Calculated properties

According to r²SCAN, an Au_Mg center in magnesium selenate (MgSeO4) in Pnma (1 out of 8) has an energy of substitution of 7.70 eV.